First-principles data

Task: estimate the r2SCAN, from the optical spectrum result for ScMn2Al5 (space group I4/mmm).
Answer: intraband plasma frequency 2.93 eV

Q: What does DFT (PBEsol) give for NP-SnPdLa?
A: The cell volume per atom is 23.6 A^3/atom.